{"formula": "BN", "sg": "P-6m2", "case": "isolated sheet, layer count 1", "xc": "rev-vdW-DF2", "ionization energy [eV]": 5.97}
{"formula": "ZrTaC₂", "sg": "P4/mmm", "xc": "GGA-PBE", "highest zone-centre vibration of the computed cell [cm⁻¹]": 625.0}
{"formula": "In₂SeS", "sg": "P-3m1", "case": "isolated sheet, 2-layer-thick film", "xc": "r2SCAN+D4", "electron affinity [eV]": 4.65}
{"formula": "ZrTe₂", "sg": "P-3m1", "case": "isolated sheet, 2-layer-thick film", "xc": "LDA", "cleavage energy [J/m2]": 0.31}